DFT results

| Formula | Space group | System | Theory | Remark | Result | experimental value |
|---|---|---|---|---|---|---|
| wurtzite CdTe | P6_3mc, hexagonal | - | PBE | - | orientationally averaged effective hole mass (harmonic average) 0.171 m₀; Hill shear modulus 13.40 GPa; VRH Young's modulus 35.73 GPa; stiffness matrix element C11 54.65 GPa; stiffness matrix element C12 28.80 GPa | CdTe (F-43m): hole mass 0.72 m_e, shear modulus 14 GPa (polycrystal, 298 K), Young's modulus 36.5 GPa (polycrystal, 298 K, hot-pressed) |
| BaSrZr2O6 | Amm2, orthorhombic | - | PBEsol | doubtful | orientationally averaged effective hole mass (harmonic average) 1.301 m₀ | - |
| InAlS3 | R-3, rhombohedral | - | WC | - | orientationally averaged effective hole mass (harmonic average) 0.705 m₀ | - |
| CdZnTe2 | P3m1, trigonal | - | WC | - | orientationally averaged effective hole mass (harmonic average) 0.146 m₀ | - |
| HfTiGe2O8 | Pm, monoclinic | uniaxial ε_[010] = +2.4%, ε⊥ = 0 | PBEsol | doubtful | orientationally averaged effective hole mass (harmonic average) 3.323 m₀ | - |
| WMoSe4 | - | atomically thin sheet | GFN1-xTB (tight binding) | - | orientationally averaged effective hole mass (harmonic average) 0.956 m₀ | - |
| anti-K2NiF4-type Ca4Sb2O | - | - | PBE+D3(BJ) | - | orientationally averaged effective hole mass (harmonic average) 0.244 m₀ | - |
| NaLiTa2O6 | R32, rhombohedral | - | r2SCAN | - | orientationally averaged effective hole mass (harmonic average) 2.416 m₀ | - |
| BaPbTi2O6 | Pmm2, orthorhombic | - | AM05 | doubtful: it relaxed to a cell whose proportions differ from the given one's by over 8% | orientationally averaged effective hole mass (harmonic average) 1.188 m₀ | - |
| SnGe3Se3Te | Pm, monoclinic | uniaxial ε_[010] = +1.5%, ε⊥ = 0 | LDA | - | orientationally averaged effective hole mass (harmonic average) 0.324 m₀ | - |
| Al7As4Sb3 | R3m, rhombohedral | -4.5% biaxial strain parallel to (0001) | rev-vdW-DF2 | doubtful: the gap is so narrow that the bands may be inverted | orientationally averaged effective hole mass (harmonic average) 0.310 m₀ | - |
| zinc-blende CdS | F-43m, cubic | - | PBEsol | - | orientationally averaged effective hole mass (harmonic average) 0.266 m₀ | CdS (phase not stated): hole mass 0.8 m_e (weighted average) |
| Sr2TiPbO6 | Amm2, orthorhombic | pressure: 9 GPa | PBE | - | orientationally averaged effective hole mass (harmonic average) 1.038 m₀ | - |
| LaBiSe2Cl2 | P4mm, tetragonal | - | PW91 | - | orientationally averaged effective hole mass (harmonic average) 1.125 m₀ | - |
| rock-salt CaTe | Fm-3m | - | r2SCAN | - | orientationally averaged effective hole mass (harmonic average) 0.352 m₀ | - |
| HgZn3S4 | P3m1 | +1.5% biaxial strain in the (0001) plane | PBE | - | orientationally averaged effective hole mass (harmonic average) 0.382 m₀; energy difference ΔE with respect to the unstrained lattice 3.328 meV atom⁻¹; average in-plane stress (tensile positive) 1.700 GPa | - |
| W3MoS6Se2 | Imm2 | +2% biaxial strain in the (010) plane, other dimensions held | LDA | - | orientationally averaged effective hole mass (harmonic average) 0.649 m₀; energy difference ΔE with respect to the unstrained lattice 12.85 meV atom⁻¹; average in-plane stress (tensile positive) 5.589 GPa | - |
| Ge4SSe2Te | Pm, monoclinic | applied [100]–[010] shear of +1.12% | rev-vdW-DF2 | - | orientationally averaged effective hole mass (harmonic average) 0.527 m₀; energy difference ΔE with respect to the unstrained lattice 0.400 meV atom⁻¹; shear stress component 0.479 GPa | - |
| WO3 | P4/nmm, tetragonal | -1.5% biaxial strain parallel to (001) | LDA | doubtful | orientationally averaged effective hole mass (harmonic average) 1.615 m₀ | - |
| alpha-Si3N4 | P31c | +2.4% biaxial strain in the (11-20) plane | GFN1-xTB (tight binding) | doubtful | orientationally averaged effective hole mass (harmonic average) 2.411 m₀ | - |
| β-GeBr4 | - | pressure: 2 GPa | rev-vdW-DF2 | doubtful | orientationally averaged effective hole mass (harmonic average) 0.946 m₀ | - |
| W3MoS8 | Imm2, orthorhombic | - | PBE+D3(BJ) | - | orientationally averaged effective hole mass (harmonic average) 0.658 m₀ | - |
| HfSiC2 | P3m1, trigonal | - | PBE | - | orientationally averaged effective hole mass (harmonic average) 0.884 m₀ | - |
| SnSi4C5 | R3m, rhombohedral | uniaxial ε_[11-20] = +3%, ε⊥ = 0 | PBEsol | - | orientationally averaged effective hole mass (harmonic average) 0.595 m₀; energy difference ΔE with respect to the unstrained lattice 12.60 meV atom⁻¹; uniaxial stress σ (positive in tension) 11.56 GPa | - |